DFT results

- cubic boron arsenide, Si(B), defect charge +1, concentration 1e20 cm⁻³, carrier-phonon scattering not included: r2SCAN + T-matrix and Boltzmann transport (remark: this method missed its lab check on dopants that give free carriers) average defect scattering rate of 1.5 THz phonons from the force-constant difference alone 0.036 ns⁻¹, average defect scattering rate of 2 THz phonons from the force-constant difference alone 0.13 ns⁻¹, average defect scattering rate of 3 THz phonons from the force-constant difference alone 0.97 ns⁻¹, average defect scattering rate of 4 THz phonons from the force-constant difference alone 8.8 ns⁻¹, average defect scattering rate of 6 THz phonons from the force-constant difference alone 35 ns⁻¹, average defect scattering rate of 8 THz phonons from the force-constant difference alone 13 ns⁻¹
- 4H-silicon carbide (space group No. 186), vanadium substituting for silicon, 1×10²⁰ cm⁻³ defects of charge +1 on quasi-cubic Si sites of the 4H lattice, ignoring scattering by free carriers: PBEsol (partly with r2SCAN force constants) + T-matrix and Boltzmann transport (remark: the same calculation in r2SCAN missed its lab check on dopants that give free carriers; the defect's scattering is probably a little low; from a small supercell, whose images affect the defect strongly) average defect scattering rate of 2 THz phonons from the force-constant difference alone 0.18 ns⁻¹, average defect scattering rate of 3 THz phonons from the force-constant difference alone 0.88 ns⁻¹, average defect scattering rate of 4 THz phonons from the force-constant difference alone 2.7 ns⁻¹, average defect scattering rate of 6 THz phonons from the force-constant difference alone 14 ns⁻¹, average defect scattering rate of 8 THz phonons from the force-constant difference alone 57 ns⁻¹, average defect scattering rate of 12 THz phonons from the force-constant difference alone 36 ns⁻¹
- magnesium oxide (MgO) (space group No. 225), Cu(Mg), defect charge -1, concentration 1e20 cm⁻³, carrier-phonon scattering not included: r2SCAN + T-matrix and Boltzmann transport (remark: this method missed its lab check on dopants that give free carriers; the defect's scattering is probably a little low) average defect scattering rate of 2 THz phonons from the force-constant difference alone 0.28 ns⁻¹, average defect scattering rate of 3 THz phonons from the force-constant difference alone 1.4 ns⁻¹, average defect scattering rate of 4 THz phonons from the force-constant difference alone 7.3 ns⁻¹, average defect scattering rate of 6 THz phonons from the force-constant difference alone 92 ns⁻¹, average defect scattering rate of 8 THz phonons from the force-constant difference alone 72 ns⁻¹, average defect scattering rate of 12 THz phonons from the force-constant difference alone 100 ns⁻¹
- bixbyite indium(III) oxide (space group No. 206), Fe(i), defect conc. 1E20/cm3, q = +2, 4 unpaired e⁻, excl. free-carrier scattering: PBEsol (partly with r2SCAN force constants) + T-matrix and Boltzmann transport (remark: the same calculation in r2SCAN missed its lab check on dopants that give free carriers; the defect's scattering is probably a little low; leaves out scattering by the defect's spin or reorientation; rough, as an atom is too loosely held to be harmonic) average defect scattering rate of 0.5 THz phonons from the force-constant difference alone 0.25 ns⁻¹, average defect scattering rate of 1 THz phonons from the force-constant difference alone 5.7 ns⁻¹, average defect scattering rate of 1.5 THz phonons from the force-constant difference alone 58 ns⁻¹, average defect scattering rate of 2 THz phonons from the force-constant difference alone 140 ns⁻¹, average defect scattering rate of 3 THz phonons from the force-constant difference alone 110 ns⁻¹, average defect scattering rate of 4 THz phonons from the force-constant difference alone 87 ns⁻¹